First-principles data

formula, system, functional, remark, "binding energy of the B 1s photoemission line (zero at the Fermi level, calibrated using one measured line) [eV]"
Mo(110) with one threefold-site O atom per two top-layer Mo atoms (2×1 periodicity), "B atom (bonded to 4 H and B; 2.5 Å above the adsorbate-free surface's top heavy atom) of intact adsorbed B2H6, 0.89 nm⁻² coverage", r2SCAN ΔSCF on r2SCAN+rVV10 geometries, "its lab check passed, but had no case like this; at best metastable, as a reacted form is lower", 189.88